Simulation summary

Hf substituting for C in zinc-blende SiC (charge state +2, off-site Hf (interstitial–vacancy-like), free-carrier scattering neglected, defect concentration 1×10²⁰ cm⁻³) was studied in r2SCAN + T-matrix and Boltzmann transport (remark: this method missed its lab check on dopants that give free carriers; the defect's scattering is probably a little low), where its mean phonon-defect scattering rate τ⁻¹ at 2 THz from the force-constant perturbation VK alone equals 0.59 ns⁻¹, its mean phonon-defect scattering rate τ⁻¹ at 3 THz from the force-constant perturbation VK alone equals 3.6 ns⁻¹, its mean phonon-defect scattering rate τ⁻¹ at 4 THz from the force-constant perturbation VK alone equals 16 ns⁻¹, its mean phonon-defect scattering rate τ⁻¹ at 6 THz from the force-constant perturbation VK alone equals 280 ns⁻¹, its mean phonon-defect scattering rate τ⁻¹ at 8 THz from the force-constant perturbation VK alone equals 230 ns⁻¹ and its mean phonon-defect scattering rate τ⁻¹ at 12 THz from the force-constant perturbation VK alone equals 210 ns⁻¹.